According to DFT (PBEsol), cubic W₂CrFe [Fm3̄m, #225] (cell parameters taken from Ta₂CrFe) (remark: without LO-TO splitting) has a highest-frequency Γ mode without LO–TO splitting of 252 cm^-1.

At the HISS level, monoclinic AgCuGa₂S₂Te₂ [C2, #5] shows a conduction-band effective mass of 0.18 mₑ.

At the HSE06 hybrid DFT level, trigonal Hf₂ZrWN₄ [P3m1, #156] shows a calculated E_gap of 0.0 eV.

At the WC level, Cu3Au-type NbIr₃ (uniaxially strained by +3% along [111]) shows a density of states within about 0.2 eV of the Fermi energy of 0.417 states/eV per atom, a mean carrier speed at the Fermi energy of 5.897 10⁵ m/s, an E(ε) − E(0) of 24.19 meV per atom and a stress along the uniaxial loading direction (positive for tension) of 17.18 GPa.

According to vdW-DF-cx, orthorhombic TaTiC [Pmmn, #59] has a density of states within about 0.2 eV of the Fermi energy of 0.600 states/eV per atom.

According to PET-OMAD-S (machine-learned potential), CuIn2AsTe2 [I-4m2] has a softest optical mode frequency at q = 0 (negative if unstable) of 41.82 cm^-1.

According to HSE06 hybrid DFT, Na2HgSiS3Te [Cm] has a calculated E_gap of 1.7 eV.

According to PET-OMAD-S (machine-learned potential), orthorhombic Al₂NP [Pmn2₁, #31] (remark: without LO-TO splitting) has a highest-frequency Γ mode without LO–TO splitting of 621 cm^-1.

According to HSE06 hybrid DFT, tetragonal LaOsSi₃ [I4mm, #107] has an atomic volume of 18 Å^3/atom.

At the DFT-LDA level, orthorhombic NiAsTe [Pmn2₁, #31] (cell parameters taken from NiAsSe) shows a density of states within about 0.2 eV of the Fermi energy of 0.445 states/eV per atom.

At the HSE06+D3(BJ) level, monoclinic InAlSe₂Te [Cm, #8] (+1.6% (001) biaxial strain) (remark: doubtful: the gap is so narrow that the bands may be crossed or inverted) shows a calculated direct band gap of 1.023 eV.

At the HSE06 hybrid DFT level, B2 RuAl [Pm3̄m, #221] (-0.5% (110) biaxial strain) shows a density of states within about 0.2 eV of the Fermi energy of 0.626 states/eV per atom and a mean carrier speed at the Fermi energy of 6.751 10⁵ m/s.